r2SCAN+rVV10 gives Rb2U3SnS8 [R3m] a mean atoms-in-molecules (AIM) basin volume for Rb of 29.4 Å3, a mean atoms-in-molecules (AIM) basin volume for U of 19.9 Å3, a mean atoms-in-molecules (AIM) basin volume for Sn of 34.5 Å3 and a mean atoms-in-molecules (AIM) basin volume for S of 34.3 Å3.